Calculated properties

An O atom (bonded to 3 In and 1 Ga; 3.14 Å from the defect) at an O vacancy holding two H (charge +2; as one H on metal and a hydroxyl; the missing O was bonded to 2 Ga; nearest metals Ga at 1.8 Å, Ga at 2.0 Å, Ga at 2.7 Å, In at 3.3 Å and In at 3.5 Å) in a-In-Ga-O (cation ratio In:Ga = 1:2) was studied in r²SCAN (remark: not checked against measurements; a learned potential made the glass; without the cell's charged background, about 0.2 eV higher per unit of positive charge; with the core hole its sign may differ), where its initial-state O 1s binding-energy shift (relative to its element's mean in the defect-free film) equals -0.13 eV and its initial-state O 1s binding-energy shift (relative to the same atom without the defect) equals 0.01 eV.
Within r²SCAN, an O atom (bonded to 4 In; 3.00 Å from the defect) at an O vacancy with one H 2.6 Å away (charge -1; as H on metal; the missing O was bonded to 4 In; the metals nearest to the vacant site are In at 1.8 Å, In at 2.1 Å, In at 2.3 Å, In at 3.0 Å and In at 3.9 Å) in amorphous In2O3 (remark: not checked against measurements; a learned potential made the glass; it may ionize in a larger cell; metals trap two of the electrons, and in HSE06 such forms are almost never as stable as charge +1; without the cell's charged background, about 0.2 eV higher per unit of positive charge; with the core hole its sign may differ) is found to have an initial-state O 1s binding-energy shift (relative to its element's mean in the defect-free film) of -0.21 eV and an initial-state O 1s binding-energy shift (relative to the same atom without the defect) of 0.13 eV.
Within r²SCAN, an O atom (bonded to 2 Ga and 1 Zn; 3.23 Å from the defect) at interstitial H (charge -1; as a hydroxyl; nearest metals Zn at 2.5 Å, Ga at 2.5 Å, Ga at 2.6 Å, Zn at 2.9 Å and Ga at 3.1 Å) in amorphous mixed oxide of indium, gallium and zinc in the atomic proportions 1:2:1 (remark: not checked against measurements; a learned potential made the glass; it may ionize in a larger cell; metals trap two of the electrons, and in HSE06 such forms are almost never as stable as charge +1; includes a lasting rearrangement of the glass; without the cell's charged background, about 0.2 eV higher per unit of positive charge; with the core hole its sign may differ) is found to have an initial-state O 1s binding-energy shift (relative to its element's mean in the defect-free film) of -0.24 eV and an initial-state O 1s binding-energy shift (relative to the same atom without the defect) of -0.38 eV.
An O atom (bonded to 4 In; 3.92 Å from the defect) at an O vacancy holding one H (charge +1; as H on metal; the missing O was bonded to 3 In; nearest metals In at 2.1 Å, In at 2.2 Å, In at 2.9 Å, In at 3.7 Å and In at 3.7 Å) in amorphous mixed oxide of indium, gallium and zinc in the atomic proportions 4:1:1 was studied in r²SCAN (remark: not checked against measurements; a learned potential made the glass; without the cell's charged background, about 0.2 eV higher per unit of positive charge; with the core hole its sign may differ), where its initial-state O 1s binding-energy shift (relative to its element's mean in the defect-free film) equals -0.27 eV and its initial-state O 1s binding-energy shift (relative to the same atom without the defect) equals 0.52 eV.
Within r²SCAN, an O atom (neighbours Ga at 1.90 Å (which has 4 O), Ga at 1.91 Å (4 O), Zn at 1.97 Å (4 O), Zn at 2.14 Å (5 O)) in a-Ga-Zn-O (cation ratio Ga:Zn = 2:1) (defect-free, quenched sample 6) (remark: not checked against measurements; a learned potential made the glass) is found to have an initial-state O 1s binding-energy shift (relative to its element's mean in the defect-free film) of 0.83 eV.
Within r²SCAN, an O atom (bonded to 1 In, 1 Ga and 1 Zn; to 3 In and 1 Zn without the defect; 3.02 Å from the defect) at an O vacancy holding one H (charge -1; as H on metal; the missing O was bonded to 1 In and 3 Zn; nearest metals Zn at 1.7 Å, Zn at 1.9 Å, In at 2.0 Å, Zn at 2.1 Å and Zn at 3.3 Å) in amorphous mixed oxide of indium, gallium and zinc in the atomic proportions 3:1:2 (remark: not checked against measurements; a learned potential made the glass; it may ionize in a larger cell; metals trap two of the electrons, and in HSE06 such forms are almost never as stable as charge +1; without the cell's charged background, about 0.2 eV higher per unit of positive charge; with the core hole its sign may differ) is found to have an initial-state O 1s binding-energy shift (relative to its element's mean in the defect-free film) of -0.50 eV and an initial-state O 1s binding-energy shift (relative to the same atom without the defect) of -0.20 eV.
An O atom (bonded to 2 In and 1 Ga; to 3 In and 1 Ga without the defect; 2.61 Å from the defect) at interstitial H (charge -1; as a hydroxyl; nearest metals Ga at 2.4 Å, In at 2.5 Å, In at 2.7 Å, In at 2.7 Å and In at 2.8 Å) in a-In-Ga-O (cation ratio In:Ga = 2:1) was studied in r²SCAN (remark: not checked against measurements; a learned potential made the glass; metals trap two of the electrons, and in HSE06 such forms are almost never as stable as charge +1; without the cell's charged background, about 0.2 eV higher per unit of positive charge; with the core hole its sign may differ), where its initial-state O 1s binding-energy shift (relative to its element's mean in the defect-free film) equals -0.06 eV and its initial-state O 1s binding-energy shift (relative to the same atom without the defect) equals -0.18 eV.
An O atom (bonded to 1 In, 1 Ga and 1 Zn; to 1 In, 1 Ga and 2 Zn without the defect; 1.94 Å from the defect) at an O vacancy holding one H (charge +1; as H on metal; the missing O was bonded to 2 In and 2 Zn; nearest metals Zn at 2.0 Å, In at 2.1 Å, In at 2.1 Å, Ga at 3.7 Å and Ga at 3.7 Å) in amorphous mixed oxide of indium, gallium and zinc in the atomic proportions 5:1:6 was studied in r²SCAN (remark: not checked against measurements; a learned potential made the glass; includes a lasting rearrangement of the glass; without the cell's charged background, about 0.2 eV higher per unit of positive charge; with the core hole its sign may differ), where its initial-state O 1s binding-energy shift (relative to its element's mean in the defect-free film) equals 0.18 eV and its initial-state O 1s binding-energy shift (relative to the same atom without the defect) equals -0.01 eV.
Within r²SCAN, an O atom (bonded to 1 In and 2 Zn; 3.94 Å from the defect) at an O vacancy (charge +2; the missing O was bonded to 1 In, 1 Ga and 1 Zn; nearest metals Zn at 1.8 Å, In at 2.3 Å, Ga at 2.5 Å, Ga at 3.5 Å and In at 4.0 Å) in low-density amorphous structure of InGaZnO4 at 5.24 grams per cubic centimetre (remark: not checked against measurements; a learned potential made the glass; includes a lasting rearrangement of the glass; without the cell's charged background, about 0.2 eV higher per unit of positive charge; with the core hole its sign may differ) is found to have an initial-state O 1s binding-energy shift (relative to its element's mean in the defect-free film) of -0.38 eV and an initial-state O 1s binding-energy shift (relative to the same atom without the defect) of 0.32 eV.
An O atom (bonded to 3 In and 1 Ga; 3.64 Å from the defect) at interstitial H (charge -1; as H on metal; nearest metals In at 2.0 Å, In at 2.1 Å, In at 2.1 Å, In at 2.4 Å and In at 4.0 Å) in amorphous In-Ga oxide (In:Ga = 3:1) was studied in r²SCAN (remark: not checked against measurements; a learned potential made the glass; usually not the lowest form at this charge; without the cell's charged background, about 0.2 eV higher per unit of positive charge; with the core hole its sign may differ), where its initial-state O 1s binding-energy shift (relative to its element's mean in the defect-free film) equals 0.14 eV and its initial-state O 1s binding-energy shift (relative to the same atom without the defect) equals 0.09 eV.
An O atom (bonded to 2 In and 3 Zn; 3.66 Å from the defect) at interstitial H (charge -1; as a hydroxyl; nearest metals Zn at 2.5 Å, Zn at 2.5 Å, Zn at 2.6 Å, Zn at 2.7 Å and In at 2.9 Å) in a-In-Zn-O (cation ratio In:Zn = 1:5) was studied in r²SCAN (remark: not checked against measurements; a learned potential made the glass; it may ionize in a larger cell; metals trap two of the electrons, and in HSE06 such forms are almost never as stable as charge +1; includes a lasting rearrangement of the glass; without the cell's charged background, about 0.2 eV higher per unit of positive charge; with the core hole its sign may differ), where its initial-state O 1s binding-energy shift (relative to its element's mean in the defect-free film) equals 0.02 eV and its initial-state O 1s binding-energy shift (relative to the same atom without the defect) equals -0.01 eV.
Within r²SCAN, an O atom (bonded to 1 In and 3 Zn; 3.52 Å from the defect) at an O vacancy with one H 3.7 Å away (charge -1; as H on metal; the missing O was bonded to 1 In and 2 Zn; the metals nearest to the vacant site are Zn at 1.7 Å, In at 1.8 Å, Zn at 1.8 Å, Zn at 3.0 Å and In at 3.4 Å) in amorphous In-Zn oxide (In:Zn = 2:1) (remark: not checked against measurements; a learned potential made the glass; it may ionize in a larger cell; metals trap two of the electrons, and in HSE06 such forms are almost never as stable as charge +1; without the cell's charged background, about 0.2 eV higher per unit of positive charge; with the core hole its sign may differ) is found to have an initial-state O 1s binding-energy shift (relative to its element's mean in the defect-free film) of -0.01 eV and an initial-state O 1s binding-energy shift (relative to the same atom without the defect) of -0.02 eV.
Within r²SCAN, an O atom (bonded to 2 In and 1 Ga; 3.69 Å from the defect) at interstitial H (charge -1; as a hydroxyl; nearest metals In at 2.5 Å, Ga at 2.6 Å, Ga at 2.6 Å, In at 3.0 Å and Ga at 3.2 Å) in amorphous In-Ga oxide (In:Ga = 1:5) (remark: not checked against measurements; a learned potential made the glass; metals trap two of the electrons, and in HSE06 such forms are almost never as stable as charge +1; without the cell's charged background, about 0.2 eV higher per unit of positive charge; with the core hole its sign may differ) is found to have an initial-state O 1s binding-energy shift (relative to its element's mean in the defect-free film) of -0.10 eV and an initial-state O 1s binding-energy shift (relative to the same atom without the defect) of -0.02 eV.
An O atom (bonded to 2 In and 2 Zn; 3.68 Å from the defect) (the lower in shift of 2 such) at interstitial H (charge -1; as a hydroxyl; nearest metals Zn at 2.5 Å, Zn at 2.8 Å, In at 2.8 Å, In at 2.8 Å and Zn at 2.8 Å) in amorphous mixed oxide of indium, gallium and zinc in the atomic proportions 5:1:3 was studied in r²SCAN (remark: not checked against measurements; a learned potential made the glass; it may ionize in a larger cell; metals trap two of the electrons, and in HSE06 such forms are almost never as stable as charge +1; includes a lasting rearrangement of the glass; without the cell's charged background, about 0.2 eV higher per unit of positive charge; with the core hole its sign may differ), where its initial-state O 1s binding-energy shift (relative to its element's mean in the defect-free film) equals -0.48 eV and its initial-state O 1s binding-energy shift (relative to the same atom without the defect) equals 0.23 eV.
An O atom (bonded to 1 Ga and 3 Zn; to 1 Ga and 2 Zn without the defect; 2.69 Å from the defect) at interstitial H (charge -1; as H on metal; nearest metals Zn at 1.9 Å, In at 1.9 Å, Zn at 2.2 Å, Zn at 2.5 Å and Zn at 3.2 Å) in amorphous mixed oxide of indium, gallium and zinc in the atomic proportions 1:1:4 was studied in r²SCAN (remark: not checked against measurements; a learned potential made the glass; usually not the lowest form at this charge; includes a lasting rearrangement of the glass; without the cell's charged background, about 0.2 eV higher per unit of positive charge; with the core hole its sign may differ), where its initial-state O 1s binding-energy shift (relative to its element's mean in the defect-free film) equals -0.29 eV and its initial-state O 1s binding-energy shift (relative to the same atom without the defect) equals -0.01 eV.
Within r²SCAN, an O atom (bonded to 2 Ga and 1 Zn; to 2 Ga and 2 Zn without the defect; 2.15 Å from the defect) at an O vacancy holding one H (charge +1; as H on metal; the missing O was bonded to 2 Ga and 2 Zn; nearest metals Zn at 1.7 Å, Ga at 1.9 Å, Ga at 2.3 Å, Zn at 2.4 Å and Ga at 3.4 Å) in amorphous mixed oxide of indium, gallium and zinc in the atomic proportions 1:3:2 (remark: not checked against measurements; a learned potential made the glass; without the cell's charged background, about 0.2 eV higher per unit of positive charge; with the core hole its sign may differ) is found to have an initial-state O 1s binding-energy shift (relative to its element's mean in the defect-free film) of 0.63 eV and an initial-state O 1s binding-energy shift (relative to the same atom without the defect) of 0.40 eV.
Within r²SCAN, an O atom (bonded to 3 Ga; to 2 Ga without the defect; 3.59 Å from the defect) at an O vacancy holding one H (charge +1; as H on metal; the missing O was bonded to 2 Ga and 1 Zn; nearest metals Zn at 1.9 Å, Ga at 2.0 Å, Ga at 3.1 Å, Zn at 3.3 Å and Zn at 3.5 Å) in a-Ga-Zn-O (cation ratio Ga:Zn = 1:1) (remark: not checked against measurements; a learned potential made the glass; without the cell's charged background, about 0.2 eV higher per unit of positive charge; with the core hole its sign may differ) is found to have an initial-state O 1s binding-energy shift (relative to its element's mean in the defect-free film) of -0.20 eV and an initial-state O 1s binding-energy shift (relative to the same atom without the defect) of 0.32 eV.
An O atom (bonded to 1 In and 2 Ga; 3.80 Å from the defect) at interstitial H (charge +1; as a hydroxyl; nearest metals Ga at 2.4 Å, Ga at 2.6 Å, In at 2.6 Å, Zn at 2.8 Å and In at 3.3 Å) in amorphous mixed oxide of indium, gallium and zinc in the atomic proportions 1:4:1 was studied in r²SCAN (remark: not checked against measurements; a learned potential made the glass; includes a lasting rearrangement of the glass; without the cell's charged background, about 0.2 eV higher per unit of positive charge; with the core hole its sign may differ), where its initial-state O 1s binding-energy shift (relative to its element's mean in the defect-free film) equals 0.01 eV and its initial-state O 1s binding-energy shift (relative to the same atom without the defect) equals -0.02 eV.
Within r²SCAN, an O atom (bonded to 1 In and 2 Ga; 3.78 Å from the defect) at an O vacancy (charge 0; the missing O was bonded to 1 In, 1 Ga and 1 Zn; nearest metals Zn at 1.6 Å, Ga at 1.6 Å, In at 2.2 Å, Ga at 3.2 Å and Ga at 3.7 Å) in amorphous mixed oxide of indium, gallium and zinc in the atomic proportions 3:2:1 (remark: not checked against measurements; a learned potential made the glass; with the core hole its sign may differ) is found to have an initial-state O 1s binding-energy shift (relative to its element's mean in the defect-free film) of 0.40 eV and an initial-state O 1s binding-energy shift (relative to the same atom without the defect) of -0.11 eV.
An O atom (bonded to 2 In and 1 Ga; 2.89 Å from the defect) at an O vacancy with one H 2.6 Å away (charge -1; as H on metal; the missing O was bonded to 3 In; the metals nearest to the vacant site are In at 1.9 Å, In at 2.2 Å, In at 2.3 Å, In at 2.9 Å and Zn at 3.2 Å) in amorphous mixed oxide of indium, gallium and zinc in the atomic proportions 10:1:1 was studied in r²SCAN (remark: not checked against measurements; a learned potential made the glass; it may ionize in a larger cell; metals trap two of the electrons, and in HSE06 such forms are almost never as stable as charge +1; without the cell's charged background, about 0.2 eV higher per unit of positive charge; with the core hole its sign may differ), where its initial-state O 1s binding-energy shift (relative to its element's mean in the defect-free film) equals -0.06 eV and its initial-state O 1s binding-energy shift (relative to the same atom without the defect) equals -0.23 eV.
Within r²SCAN, an O atom (bonded to 2 In and 2 Zn; 2.61 Å from the defect) at interstitial H (charge -1; as a hydroxyl; nearest metals Zn at 2.3 Å, In at 2.5 Å, Zn at 2.5 Å, In at 2.7 Å and In at 3.0 Å) in amorphous In-Ga-Zn oxide (In:Ga:Zn = 3:1:1) (remark: not checked against measurements; a learned potential made the glass; metals trap two of the electrons, and in HSE06 such forms are almost never as stable as charge +1; without the cell's charged background, about 0.2 eV higher per unit of positive charge; with the core hole its sign may differ) is found to have an initial-state O 1s binding-energy shift (relative to its element's mean in the defect-free film) of -0.26 eV and an initial-state O 1s binding-energy shift (relative to the same atom without the defect) of -0.18 eV.
An O atom (bonded to 3 Ga; 2.75 Å from the defect) at an O vacancy holding one H (charge +1; as H on metal; the missing O was bonded to 3 Ga; nearest metals Ga at 1.7 Å, Ga at 1.9 Å, Ga at 2.8 Å, Ga at 2.9 Å and Ga at 3.2 Å) in amorphous Ga2O3 was studied in r²SCAN (remark: not checked against measurements; a learned potential made the glass; without the cell's charged background, about 0.2 eV higher per unit of positive charge; with the core hole its sign may differ), where its initial-state O 1s binding-energy shift (relative to its element's mean in the defect-free film) equals -0.02 eV and its initial-state O 1s binding-energy shift (relative to the same atom without the defect) equals 0.11 eV.
Within r²SCAN, an O atom (bonded to 2 In and 2 Zn; 1.93 Å from the defect) at interstitial H (charge +1; as a hydroxyl; nearest metals Zn at 2.3 Å, Zn at 2.5 Å, In at 2.7 Å, In at 2.7 Å and In at 2.7 Å) in a-In-Zn-O (cation ratio In:Zn = 1:2) (remark: not checked against measurements; a learned potential made the glass; without the cell's charged background, about 0.2 eV higher per unit of positive charge; with the core hole its sign may differ) is found to have an initial-state O 1s binding-energy shift (relative to its element's mean in the defect-free film) of 0.50 eV and an initial-state O 1s binding-energy shift (relative to the same atom without the defect) of 0.23 eV.
An O atom (bonded to 2 In and 2 Zn; 3.28 Å from the defect) at an O vacancy with one H 2.1 Å away (charge -1; as H on metal; the missing O was bonded to 2 In and 2 Zn; the metals nearest to the vacant site are Zn at 1.7 Å, In at 2.0 Å, Zn at 2.3 Å, In at 2.6 Å and Zn at 2.6 Å) in a-In-Zn-O (cation ratio In:Zn = 1:3) was studied in r²SCAN (remark: not checked against measurements; a learned potential made the glass; it may ionize in a larger cell; metals trap two of the electrons, and in HSE06 such forms are almost never as stable as charge +1; without the cell's charged background, about 0.2 eV higher per unit of positive charge; with the core hole its sign may differ), where its initial-state O 1s binding-energy shift (relative to its element's mean in the defect-free film) equals -0.45 eV and its initial-state O 1s binding-energy shift (relative to the same atom without the defect) equals -0.16 eV.